Calculated properties

monoclinic zirconium dioxide (space group P2_1/c), complex of Y replacing Zr and H in an interstitial position, charge -1, spin 1/2, about C1 symmetry, nucleus: Zr with 7 O at 2.14 to 2.26 Å and 1 H at 2.35 Å, with the most spin
functional: HSE06
remark: hardly checked against measurements for such a metal; this charge is never the stable one; the orbital term is left out, and may be large; the isotropic part lacks core polarization
⁹¹Zr anisotropic hyperfine coupling constant b (A∥ = a + 2b): -11.2 MHz